DFT results

When wurtzite GaN with Sr on 8.33% of the cation sites and Zr on 8.33% of the cation sites (stress-free, one quasi-random Ga40Sr4Zr4N48 cell, uniform polarization reversal through the layered hexagonal structure) is calculated with DFT-PBEsol (remark: the same calculation in r2SCAN+rVV10 missed its lab check; real films switch at far lower fields), the intrinsic coercive field from the path's steepest slope (forward) is 32.3 MV/cm and the intrinsic coercive field from the path's steepest slope (backward) is 28.8 MV/cm.
When polar orthorhombic (Pca21) HfO2 with Lu on 3.12% of the cation sites and Nb on 3.12% of the cation sites (no applied stress, Hf30LuNbO64 quasirandom supercell (one configuration), homogeneous reversal via polar-spacer layer interchange) is calculated with DFT (LDA) (remark: the same calculation in r2SCAN+rVV10 missed its lab check; another path to the same state is lower; real films switch at far lower fields), the intrinsic coercive field from the path's steepest slope (forward) is 20.8 MV/cm and the intrinsic coercive field from the path's steepest slope (backward) is 21.0 MV/cm.
We ran DFT (LDA) on wurtzite AlN with Dy on 8.33% of the cation sites (stress-free, one quasi-random Al44Dy4N48 cell, uniform polarization reversal through the layered hexagonal structure) (remark: the same calculation in r2SCAN+rVV10 missed its lab check; real films switch at far lower fields) and found that its intrinsic coercive field from the path's steepest slope (forward) is 25.4 MV/cm and its intrinsic coercive field from the path's steepest slope (backward) is 25.3 MV/cm.
When wurtzite-structure AlN containing 6.25 at.% zinc and 2.08 at.% tungsten relative to total cations (zero stress, single Al44Zn3WN48 SQS, homogeneous polarization switching via the nonpolar h-BN-like phase) is calculated with DFT (LDA) (remark: the same calculation in r2SCAN+rVV10 missed its lab check; real films switch at far lower fields), the intrinsic coercive field from the path's steepest slope (forward) is 24.3 MV/cm and the intrinsic coercive field from the path's steepest slope (backward) is 25.2 MV/cm.
We ran DFT-r2SCAN on AlN in the wurtzite structure (biaxially strained (0%) (0001) film, coherent polarization reversal through the layered hexagonal phase) (remark: the same calculation in r2SCAN+rVV10 missed its lab check; real films switch at far lower fields) and found that its intrinsic coercive field from the path's steepest slope (forward) is 40.5 MV/cm and its intrinsic coercive field from the path's steepest slope (backward) is 40.2 MV/cm.
We ran DFT (LDA) on polar orthorhombic (Pca21) ZrO2 with Ba on 3.12% of the cation sites and compensating vacancies on 1.56% of the O sites (Zr31BaO63 SQS (one configuration), (111) film strained biaxially by +1%, collective polarization reversal, anions crossing the cation planes, Pbcm-mediated) (remark: the same calculation in r2SCAN+rVV10 missed its lab check; real films switch at far lower fields) and found that its intrinsic coercive field from the path's steepest slope (forward) is 17.4 MV/cm and its intrinsic coercive field from the path's steepest slope (backward) is 15.7 MV/cm.
When C-alloyed polar Pca2₁ Hf0.5Zr0.5O2 with C on 6.25% of cation sites (zero stress, single Hf15Zr15C2O64 SQS, homogeneous polarization switching via Pbcm, O ions crossing the cation planes) is calculated with DFT-r2SCAN (remark: the same calculation in r2SCAN+rVV10 missed its lab check; real films switch at far lower fields), the intrinsic coercive field from the path's steepest slope (forward) is 28.9 MV/cm and the intrinsic coercive field from the path's steepest slope (backward) is 47.5 MV/cm.
We ran DFT-PBEsol on wurtzite ZnO alloyed with Sr at 8.33% of the cation sites (zero stress, single Zn44Sr4O48 SQS, homogeneous polarization switching via the nonpolar h-BN-like phase) (remark: the same calculation in r2SCAN+rVV10 missed its lab check; real films switch at far lower fields) and found that its intrinsic coercive field from the path's steepest slope (forward) is 19.9 MV/cm and its intrinsic coercive field from the path's steepest slope (backward) is 19.5 MV/cm.
We ran DFT-PBEsol on wurtzite AlN with B on 8.33% of the cation sites, with the dopants confined to every second basal plane (stress-free, Al44B4N48 cell, uniform polarization reversal through the layered hexagonal structure) (remark: the same calculation in r2SCAN+rVV10 missed its lab check; real films switch at far lower fields) and found that its intrinsic coercive field from the path's steepest slope (forward) is 30.0 MV/cm and its intrinsic coercive field from the path's steepest slope (backward) is 30.0 MV/cm.
When polar orthorhombic (Pca21) HfO2 with Sr on 3.12% of the cation sites and compensating vacancies on 1.56% of the O sites (Hf31SrO63 SQS (one configuration), (001) film strained biaxially by -3%, collective polarization reversal, anions crossing the cation planes, Pbcm-mediated) is calculated with DFT (LDA) (remark: the same calculation in r2SCAN+rVV10 missed its lab check; real films switch at far lower fields), the intrinsic coercive field from the path's steepest slope (forward) is 23.9 MV/cm and the intrinsic coercive field from the path's steepest slope (backward) is 20.5 MV/cm.
We ran DFT (LDA) on polar orthorhombic (Pca21) ZrO2 with Er on 6.25% of the cation sites and compensating vacancies on 1.56% of the O sites (zero stress, one Zr30Er2O63 SQS supercell, coherent switching path through the t-phase) (remark: the same calculation in r2SCAN+rVV10 missed its lab check; real films switch at far lower fields) and found that its intrinsic coercive field from the path's steepest slope (forward) is 8.6 MV/cm and its intrinsic coercive field from the path's steepest slope (backward) is 8.2 MV/cm.
We ran DFT (LDA) on polar orthorhombic (Pca21) Hf0.5Zr0.5O2 with Sc on 6.25% of the cation sites and compensating vacancies on 1.56% of the O sites ((111) film at 0% biaxial strain, one quasi-random Hf15Zr15Sc2O63 cell, uniform polarization reversal with oxygen crossing the cation planes, through Pbcm) (remark: the same calculation in r2SCAN+rVV10 missed its lab check; real films switch at far lower fields) and found that its intrinsic coercive field from the path's steepest slope (forward) is 18.3 MV/cm and its intrinsic coercive field from the path's steepest slope (backward) is 17.8 MV/cm.
When wurtzite-structure AlN containing 16.7 at.% magnesium and 8.33 at.% tantalum relative to total cations (ε = -2% (biaxial), (0001) film, Al36Mg8Ta4N48 SQS supercell, collective wurtzite-to-wurtzite inversion via the layered-hexagonal geometry) is calculated with r2SCAN+rVV10 (remark: this method missed its lab check; real films switch at far lower fields), the intrinsic coercive field from the path's steepest slope (forward) is 39.8 MV/cm and the intrinsic coercive field from the path's steepest slope (backward) is 38.3 MV/cm.
When polar orthorhombic (Pca21) Hf0.5Zr0.5O2 with Ga on 3.12% of the cation sites and F on 1.56% of the anion sites (stress-free, one quasi-random Zr16Hf15GaO63F cell, uniform polarization reversal through the tetragonal structure) is calculated with r2SCAN+rVV10 (remark: this method missed its lab check; real films switch at far lower fields), the intrinsic coercive field from the path's steepest slope (forward) is 13.2 MV/cm and the intrinsic coercive field from the path's steepest slope (backward) is 11.1 MV/cm.
When Ti-alloyed polar Pca2₁ ZrO2 with Ti on 6.25% of cation sites (ε = -2% (biaxial), (111) film, Zr30Ti2O64 SQS supercell, uniform P reversal along the tetragonal-mediated path) is calculated with DFT (LDA) (remark: the same calculation in r2SCAN+rVV10 missed its lab check; real films switch at far lower fields), the intrinsic coercive field from the path's steepest slope (forward) is 9.7 MV/cm and the intrinsic coercive field from the path's steepest slope (backward) is 10.3 MV/cm.
We ran DFT-PBEsol on polar orthorhombic (Pca21) Hf0.5Zr0.5O2 with Mg on 3.12% of the cation sites and compensating vacancies on 1.56% of the O sites (Zr16Hf15MgO63 SQS (one configuration), (111) film strained biaxially by +2%, collective polarization reversal, anions crossing the cation planes, Pbcm-mediated) (remark: the same calculation in r2SCAN+rVV10 missed its lab check; real films switch at far lower fields) and found that its intrinsic coercive field from the path's steepest slope (forward) is 17.2 MV/cm and its intrinsic coercive field from the path's steepest slope (backward) is 16.4 MV/cm.
We ran DFT-PBEsol on polar orthorhombic (Pca21) HfO2 with Pb on 6.25% of the cation sites and compensating vacancies on 3.12% of the O sites (stress-free, one quasi-random Hf30Pb2O62 cell, uniform polarization reversal through the tetragonal structure) (remark: the same calculation in r2SCAN+rVV10 missed its lab check; the tetragonal structure is distorted; real films switch at far lower fields) and found that its intrinsic coercive field from the path's steepest slope (forward) is 20.9 MV/cm and its intrinsic coercive field from the path's steepest slope (backward) is 14.7 MV/cm.
When Pca2₁ HfO2 with 6.25% Sr on cation sites and compensating vacancies on 3.12% of O sites, dopants filling adjacent cation planes perpendicular to the b axis in turn (Hf30Sr2O62 cell relaxed to zero stress, spatially uniform P reversal passing through the tetragonal configuration) is calculated with DFT-r2SCAN (remark: the same calculation in r2SCAN+rVV10 missed its lab check; the tetragonal structure is no minimum here, so the path may pass by others; real films switch at far lower fields), the intrinsic coercive field from the path's steepest slope (forward) is 18.4 MV/cm and the intrinsic coercive field from the path's steepest slope (backward) is 11.3 MV/cm.
We ran r2SCAN+rVV10 on wurtzite Al0.67Sc0.33N with Ca on 6.25% of the cation sites and compensating vacancies on 2.08% of the N sites (stress-free, one quasi-random Al29Sc16Ca3N47 cell, uniform polarization reversal through the layered hexagonal structure) (remark: this method missed its lab check; real films switch at far lower fields) and found that its intrinsic coercive field from the path's steepest slope (forward) is 13.7 MV/cm and its intrinsic coercive field from the path's steepest slope (backward) is 9.1 MV/cm.
We ran DFT-PBEsol on polar orthorhombic (Pca21) ZrO2 (film orientation (111), biaxial strain +1%, switching mode uniform, path via tetragonal) (remark: the same calculation in r2SCAN+rVV10 missed its lab check; real films switch at far lower fields) and found that its intrinsic coercive field from the path's steepest slope (forward) is 10.0 MV/cm and its intrinsic coercive field from the path's steepest slope (backward) is 10.5 MV/cm.
When the polar o-phase of ZrO2 (space group Pca2_1) doped with Mo at 6.25% of cation sites and charge-balanced by vacancies on 3.12% of cation sites (no applied stress, Zr29Mo2O64 quasirandom supercell (one configuration), homogeneous reversal via polar-spacer layer interchange) is calculated with DFT-r2SCAN (remark: the same calculation in r2SCAN+rVV10 missed its lab check; the saddle didn't fully converge; another path to the same state is lower; real films switch at far lower fields), the intrinsic coercive field from the path's steepest slope (forward) is 10.1 MV/cm and the intrinsic coercive field from the path's steepest slope (backward) is 9.9 MV/cm.
When polar orthorhombic (Pca21) Hf0.5Zr0.5O2 with Lu on 6.25% of the cation sites and compensating vacancies on 1.56% of the O sites (zero stress, single Hf15Zr15Lu2O63 SQS, homogeneous polarization switching via Pbcm, O ions crossing the cation planes) is calculated with DFT-r2SCAN (remark: the same calculation in r2SCAN+rVV10 missed its lab check; real films switch at far lower fields), the intrinsic coercive field from the path's steepest slope (forward) is 18.1 MV/cm and the intrinsic coercive field from the path's steepest slope (backward) is 17.0 MV/cm.
We ran DFT-r2SCAN on 6.25 cat% Sr-doped polar orthorhombic ZrO2 (Pca21) with charge-compensating vacancies on 3.12% of the oxygen sites and dopants sequentially filling neighboring cation layers perpendicular to the c axis (polarization flipped uniformly in a stress-free Zr30Sr2O62 cell, polar layers and nonpolar spacers trading roles) (remark: the same calculation in r2SCAN+rVV10 missed its lab check; real films switch at far lower fields) and found that its intrinsic coercive field from the path's steepest slope (forward) is 6.3 MV/cm and its intrinsic coercive field from the path's steepest slope (backward) is 5.3 MV/cm.
We ran r2SCAN+rVV10 on wurtzite Al0.67Sc0.33N with B on 8.33% of the cation sites (stress-free, one quasi-random Al28Sc16B4N48 cell, uniform polarization reversal through the layered hexagonal structure) (remark: this method missed its lab check; real films switch at far lower fields) and found that its intrinsic coercive field from the path's steepest slope (forward) is 16.7 MV/cm and its intrinsic coercive field from the path's steepest slope (backward) is 21.3 MV/cm.